Relaxed structures from a DFT study of interstitial F near the interface of amorphous HfO2 on amorphous In3GaZn2O8

They can include metastable forms and reference structures, such as a clean host or a free molecule. Learned potentials proposed many of the starting structures, and made any amorphous part.

A periodic cell (FGa20Hf80In60O320Zn40, charge +1), relaxed in HSE06:
521
Lattice="11 11 0 -11 11 0 0 0 26.6804" pbc="T T T"
O 5.222 14.372 0.052
In 1.671 9.298 0.313
O 4.339 16.882 0.318
In 1.7 20.274 0.278
O 4.275 5.697 0.361
O 4.944 10.99 0.542
O -5.974 11.072 0.545
O -7.544 8.337 0.704
Ga 0.833 15.102 0.731
Ga 0.824 4.073 0.755
O 3.413 8.255 0.756
O -0.569 16.422 0.827
O -0.484 5.411 0.927
In -1.349 1.814 0.974
In -1.359 12.84 0.996
Zn 4.923 12.799 1.131
Zn -5.905 12.944 1.107
O 0.258 18.796 1.099
O 0.39 7.822 1.151
O -3.955 5.368 1.413
Zn -4.098 7.439 1.446
O 7.54 9.672 1.429
O -3.558 9.711 1.48
O -4.035 16.313 1.506
O -2.14 7.376 1.572
Zn 6.956 7.528 1.614
In -1.391 9.399 1.824
O 0.581 2.582 1.902
In -9.096 11.959 1.945
O 1.927 16.12 1.907
In -1.351 20.383 1.87
O 0.704 21.218 1.878
O 1.921 5.04 1.989
In 4.747 9.517 2.001
In -6.169 9.561 1.968
O 0.702 10.246 1.964
O 0.556 13.683 1.952
Zn 5.785 15.086 2.072
In 3.643 17.579 2.107
In 3.656 6.465 2.17
Zn 7.215 11.406 2.279
In -2.128 5.281 2.372
Ga 0.71 6.444 2.396
Zn -3.779 11.416 2.385
In 1.719 12.012 2.415
O -7.438 13.176 2.426
In -2.146 16.295 2.354
Ga 0.696 17.466 2.395
O -2.239 18.49 2.448
O -1.749 11.417 2.513
O 9.237 11.422 2.5
O 3.482 13.136 2.508
O 6.376 13.239 2.494
O -4.583 13.277 2.566
Zn -5.025 15.138 2.614
O -1.856 3.219 2.779
O 5.317 7.642 2.811
O -5.641 7.67 2.756
O -1.874 14.222 2.762
O -7.906 10.443 2.945
O 3.074 10.401 3.047
O 2.058 18.423 3.197
Zn 2.997 3.797 3.316
O 2.099 7.314 3.285
Zn 3.045 14.868 3.29
O 4.626 16.043 3.325
O 4.574 5.024 3.531
O 5.773 10.667 3.529
O -5.25 10.705 3.575
O -0.44 16.769 3.645
O -0.521 5.972 3.664
In 1.507 9.179 3.759
In 1.522 20.303 3.756
O -0.75 9.103 3.918
Zn -6.781 11.882 3.854
Zn 4.272 11.856 3.883
Zn 7.659 13.475 3.942
In -0.032 3.376 4.018
Zn -3.209 13.455 4.01
In -0.04 14.559 4.018
O -0.657 20.188 3.982
O 0.647 1.316 4.319
O -3.102 5.646 4.265
O 0.65 12.326 4.309
O -3.141 16.571 4.291
In 9.906 11.182 4.549
In -5.235 6.543 4.619
In -1.075 11.13 4.556
In -1.875 18.431 4.564
In 5.712 6.575 4.742
In -1.789 7.39 4.694
O 1.819 3.986 4.79
O -3.749 8.099 4.844
O 1.87 14.995 4.777
O 7.952 11.693 4.941
O 7.17 8.063 5.043
O -3.012 11.669 4.951
In -4.398 9.921 5.348
In 6.594 9.944 5.353
O -7.548 12.315 5.515
O 3.452 12.318 5.517
O 3.802 17.897 5.641
O -1.216 3.69 5.664
O 3.787 6.901 5.724
O -3.96 14.071 5.71
O 7.044 14.108 5.69
O -1.232 14.634 5.681
O 1.812 9.249 5.795
O -9.157 9.284 5.793
Ga -2.925 4.659 5.869
Ga -2.948 15.639 5.898
In 2.574 5.247 6.255
O -4.71 5.523 6.348
O -6.28 9.696 6.349
O 4.701 9.719 6.35
In -9.493 12.142 6.267
In 1.516 12.165 6.28
In 2.589 16.266 6.25
O -4.739 16.463 6.399
Ga -7.657 8.442 6.538
O -0.339 11.045 6.533
O 10.628 11.039 6.54
O -1.141 18.864 6.477
O -1.138 7.929 6.572
Ga 3.33 8.464 6.57
Ga -6.774 11.391 6.926
Ga 4.228 11.412 6.942
Zn -5.532 14.571 6.908
Zn 5.491 14.602 6.888
Zn 0.241 20.148 6.932
Zn 0.282 9.164 7.004
In -3.402 12.416 6.973
In 7.604 12.442 6.955
O -3.568 10.352 7.215
O 7.422 10.382 7.221
O -5.461 12.553 7.418
O 5.544 12.579 7.409
O 3.786 4.223 7.53
O -2.213 5.308 7.472
O 0.989 5.519 7.503
O 3.817 15.255 7.514
O -2.229 16.277 7.496
O 0.994 16.5 7.493
In -0.446 3.969 7.682
In -0.454 14.964 7.689
O 0.831 2.253 7.932
O -8.296 11.288 7.922
O 2.702 11.296 7.929
O 0.83 13.256 7.943
Ga -1.876 18.03 7.902
Ga -1.871 7.037 7.96
O -1.939 2.308 8.08
O -1.943 13.288 8.094
Zn -4.65 6.056 8.168
Zn -4.636 17.034 8.198
O 2.826 8.103 8.308
O 2.838 19.076 8.277
In -0.712 11.572 8.586
In 10.284 11.565 8.572
O 7.526 7.55 8.736
O -3.482 7.553 8.752
O -4.692 15.057 8.842
O 6.323 15.084 8.812
O 0.446 20.731 8.839
O 0.46 9.761 8.882
Zn 1.454 6.717 8.999
Zn 1.449 17.714 8.983
In 7.015 9.65 9.09
In -3.985 9.662 9.102
O -0.607 7.018 9.303
O -0.623 18.008 9.266
Zn -5.595 12.313 9.431
Zn 5.414 12.325 9.426
Zn -8.88 12.922 9.361
Zn 2.114 12.938 9.382
In -8.421 9.774 9.517
In 2.596 9.795 9.546
In 4.288 4.455 9.566
O -6.007 10.38 9.58
O 4.997 10.392 9.582
In 4.298 15.46 9.557
O -1.975 10.034 9.749
O 9.018 10.037 9.742
O -3.727 12.232 9.739
O 7.277 12.263 9.739
In -2.992 3.358 9.755
O -0.976 4.233 9.802
O -5.741 6.41 9.828
O 5.259 6.408 9.836
In -2.998 14.345 9.765
O -0.979 15.22 9.804
O -7.03 13.444 9.904
O 3.974 13.452 9.899
Ga -0.523 19.782 10.245
O 2.647 5.654 10.266
Ga -0.514 8.795 10.277
O 2.646 16.648 10.252
O -0.586 1.188 10.52
O -0.586 12.189 10.538
O 1.304 8.027 10.732
O -8.705 11.432 10.742
O 1.289 19.015 10.706
Ga -1.211 5.9 10.791
O 2.302 11.447 10.762
Ga -1.215 16.896 10.769
In -4.007 7.047 10.983
In 6.995 7.046 10.988
In 3.765 7.192 11.107
In 3.765 18.181 11.108
O 1.641 2.96 11.198
O -3.002 5.264 11.17
O -4.379 9.062 11.165
O 6.622 9.06 11.157
In 8.51 11.578 11.25
O 1.635 13.961 11.195
O -3.003 16.261 11.169
O -1.85 7.657 11.339
In -2.489 11.573 11.259
O -1.848 18.653 11.32
O -7.461 9.135 11.544
Ga -5.866 10.117 11.535
Ga 5.147 10.128 11.539
In -0.397 3.021 11.574
O 3.553 9.146 11.558
In -0.403 14.024 11.587
O -2.488 2.701 11.775
Zn -10.261 11.369 11.844
O -2.499 13.697 11.782
Zn 0.744 11.382 11.868
In -7.454 12.911 11.928
In 3.551 12.92 11.934
O 4.032 4.061 12.119
In 2.024 4.781 12.118
O -0.211 9.686 12.105
O 4.03 15.062 12.111
In 2.017 15.784 12.107
O -0.213 20.675 12.089
O -0.133 5.231 12.178
O -5.592 11.871 12.226
O 5.413 11.882 12.225
O -0.148 16.226 12.174
O -5.613 6.742 12.536
O 5.381 6.751 12.538
In 1.313 8.321 12.799
In 1.302 19.307 12.779
Zn -2.956 4.208 12.905
Zn -2.945 15.217 12.911
O -2.952 10.691 13.033
O 8.047 10.692 13.021
In -1.889 8.792 13.094
In -1.89 19.789 13.077
O -0.172 1.514 13.156
O 2.579 6.591 13.204
O -0.181 12.527 13.174
O 2.58 17.589 13.175
Ga 4.967 5.1 13.267
Ga 4.968 16.09 13.264
O -8.379 12.008 13.573
O 2.611 12.017 13.578
O -5.808 9.844 13.66
O 5.198 9.862 13.673
O -4.608 15.107 13.792
O 6.389 15.095 13.796
O -0.311 7.493 13.875
O -0.317 18.479 13.872
O 1.232 3.939 13.966
Zn -5.141 8.04 13.964
Zn 5.866 8.054 13.96
O 1.226 14.937 13.952
O -3.282 7.746 14.106
O 7.72 7.725 14.079
Hf -4.64 11.399 14.195
Hf 6.359 11.422 14.199
Zn -7.633 10.355 14.314
Zn 3.372 10.374 14.333
O -1.81 4.609 14.42
Hf -0.029 5.583 14.374
Hf -0.043 16.568 14.379
O -1.833 15.625 14.451
O 2.219 19.769 14.649
Hf 1.19 2.033 14.679
O 2.219 8.779 14.676
Zn 9.79 11.738 14.691
Zn -1.22 11.775 14.706
Hf 1.19 13.046 14.696
O 4.334 5.306 15.016
O 4.315 16.296 15.003
O -5.769 12.931 15.089
O 5.208 12.934 15.093
Hf 3.137 6.993 15.336
Hf 3.126 17.99 15.327
O -10.503 10.964 15.393
O 0.486 10.991 15.41
O -2.924 11.466 15.395
O 8.079 11.451 15.382
Zn -2.702 17.704 15.547
Zn -2.716 6.715 15.568
O -0.558 2.447 15.662
O -6.113 7.968 15.663
O 4.891 7.984 15.657
O -0.561 13.491 15.677
O 1.485 5.93 15.833
Hf -5.157 14.889 15.753
Hf 5.819 14.904 15.767
O 1.482 16.9 15.819
O -5.143 10.751 16.16
O 5.865 10.777 16.176
O -8.525 13.387 16.223
O 2.461 13.396 16.245
O -0.996 5.956 16.26
O -7.872 10.718 16.278
O 3.117 10.738 16.288
O -0.99 16.948 16.294
Hf -1.748 3.869 16.43
O -4.048 5.452 16.389
O -3.505 13.813 16.42
O 7.486 13.81 16.378
O -4 16.421 16.405
Hf -1.747 14.891 16.497
Hf -9.62 9.741 16.657
Hf 1.368 9.76 16.662
Hf -6.657 12.21 16.816
Hf 4.352 12.222 16.844
O 7.643 7.945 17.029
O -3.349 7.944 17.063
Hf -5.181 8.93 17.176
Hf 5.821 8.944 17.174
O 2.483 18.821 17.242
O 2.519 7.845 17.295
Hf -3.196 11.925 17.32
Hf 7.791 11.929 17.304
O -6.308 14.407 17.336
O 4.685 14.39 17.349
O -0.197 8.303 17.37
O -0.186 19.304 17.352
O 0.126 4.116 17.597
Hf 0.626 6.422 17.638
Hf 0.679 17.441 17.632
O -1.508 10.697 17.674
O 9.487 10.701 17.657
O 0.133 15.113 17.655
Hf 2.002 3.321 17.898
Hf 2.016 14.315 17.929
O -1.75 2.084 18.243
O -2.373 4.654 18.219
Hf -1.951 8.82 18.339
O -5.062 12.258 18.291
O 5.958 12.276 18.322
O -1.736 13.083 18.279
O -2.382 15.641 18.329
Hf -3.949 17.03 18.345
Hf -1.947 19.824 18.29
Hf -3.919 6.026 18.352
O -5.679 7.389 18.419
O 5.314 7.391 18.404
O -6.488 9.885 18.516
O 4.501 9.902 18.507
O -3.763 10.035 18.509
O 7.235 10.028 18.49
O -9.701 10.676 18.469
O 1.304 10.675 18.48
O 2.161 5.189 18.692
O -7.628 12.9 18.659
O 3.375 12.899 18.688
O 2.212 16.192 18.698
O 0.903 2.134 19.115
O 0.91 13.124 19.15
Hf -0.505 0.575 19.219
Hf -0.499 11.569 19.241
Hf 3.577 8.152 19.301
O 5.979 15.822 19.343
Hf -0.96 3.685 19.43
Hf -7.343 8.148 19.396
Hf -5.751 13.978 19.382
Hf 5.26 13.998 19.449
O -5.022 15.818 19.375
O -2.648 18.203 19.438
O -0.33 5.889 19.5
O -2.654 7.206 19.499
Hf -0.929 14.683 19.486
O -0.281 16.911 19.504
O 1.47 7.74 19.734
O 1.551 18.731 19.735
O -0.973 9.504 20.003
Hf -5.089 10.693 20.012
Hf 5.924 10.697 20.008
O -0.958 20.438 19.977
Hf -8.495 11.686 20.067
Hf 2.535 11.663 20.082
O -4.128 13.407 20.425
O 6.854 13.463 20.509
Hf 1.505 5.801 20.608
O 3.592 6.556 20.564
Hf 1.582 16.784 20.615
O -1.162 1.949 20.697
O -2.273 4.522 20.739
O -8.257 9.736 20.739
O 2.745 9.691 20.723
O -6.469 12.03 20.705
O 4.555 12.035 20.718
O 3.661 17.56 20.668
O -1.151 12.959 20.751
O -5.908 9.029 20.898
O 5.124 9.045 20.88
O 0.492 3.998 21.019
O -10.359 11.191 20.987
O 0.674 11.188 21.01
O 0.574 14.985 21.01
O -2.144 15.564 20.956
Hf -1.634 17.457 21.042
Hf -1.696 6.368 21.138
O -6.715 14.624 21.085
Hf 0.716 9.08 21.197
O 4.339 14.683 21.181
Hf 0.746 20.088 21.169
O 7.392 10.676 21.332
O -3.677 10.655 21.386
O -8.692 12.918 21.711
O 2.364 12.901 21.723
O 0.116 6.991 21.886
Hf -3.519 14.395 21.939
O 0.164 18.001 21.863
Hf -3.486 3.494 21.998
O -2.961 18.658 22.011
Hf 0.322 2.16 22.071
Hf 4.357 5.41 22.066
O -2.94 7.647 22.104
Hf 0.402 13.132 22.073
Hf 4.432 16.482 22.244
O -4.574 16.139 22.318
O -4.553 5.221 22.397
O 2.283 5.631 22.492
Hf 3.945 9.109 22.537
O 2.299 16.595 22.52
Hf -7.06 9.159 22.595
Hf 8.24 9.565 22.628
Hf -6.846 13.124 22.639
Hf -2.776 9.564 22.68
Hf 4.209 13.141 22.673
O 2 8.544 22.808
O -0.763 9.426 22.806
O 2.012 19.56 22.805
O -0.745 20.394 22.779
O 4.924 7.273 23.024
O -2.114 5.392 23.081
O 4.228 10.995 23.088
O -6.77 11.061 23.126
O -4.783 13.347 23.226
O -1.971 16.525 23.194
O -2.053 2.626 23.262
O -6.168 7.395 23.265
O 6.24 13.341 23.26
O -2.11 13.671 23.316
Hf -4.122 17.766 23.517
O -6.907 15.063 23.589
O 0.62 0.69 23.706
O 0.634 11.665 23.738
O 4.108 15.048 23.683
O 0.452 3.266 23.809
Hf -3.711 6.618 23.787
Hf 1.39 6.862 23.82
O 0.501 14.192 23.816
Hf 1.43 17.849 23.773
O 7.161 8.727 24.176
O 8.656 10.913 24.217
O -3.701 8.677 24.275
O -2.37 10.965 24.267
O -2.286 17.204 24.445
Hf -1.252 4.227 24.537
O 3.319 12.807 24.587
O -7.77 12.87 24.564
Hf -1.165 15.088 24.582
Hf -0.471 10.258 24.707
Hf 7.595 12.691 24.668
Hf -3.475 12.757 24.73
Hf -0.456 21.243 24.666
O 3.898 9.077 24.752
O -7.225 9.24 24.836
O -0.024 5.909 24.92
O 0.087 16.825 24.908
O -5.211 5.845 25.006
O 2.9 6.295 24.974
O -4.849 11.235 24.967
O 6.171 11.231 24.993
O 2.875 17.311 25.012
O 5.867 5.944 25.101
O 0.592 8.487 25.246
Hf 4.154 11.024 25.217
O 0.65 19.479 25.216
Hf 1.169 1.905 25.257
Hf -6.86 11.151 25.284
Hf 1.272 12.811 25.309
O -2.967 3.522 25.445
O -2.559 6.266 25.48
O -2.912 14.589 25.532
Hf 3.831 4.306 25.557
Hf -6.473 7.447 25.588
Hf 3.869 15.399 25.646
Hf 4.492 7.385 25.785
Hf -3.674 9.932 26.091
Hf 7.348 9.879 26.062
O -1.653 20.123 26.13
O -0.142 0.565 26.169
O -0.411 3.125 26.201
O -1.689 9.168 26.224
O -0.143 11.56 26.231
O -0.353 14.082 26.207
Hf -0.824 18.105 26.197
O 2.154 3.524 26.27
Zn -4.111 4.815 26.268
O 2.354 11.144 26.26
O -5.693 14.17 26.307
O 2.18 14.524 26.264
Hf -0.947 7.131 26.364
Zn -4.273 15.689 26.377
O -8.623 11.324 26.493
O -4.943 8.36 26.569
O -3.036 12.015 26.645
O 8.001 11.957 26.61
F -2.739 17.818 26.625
O 6.013 8.395 26.651
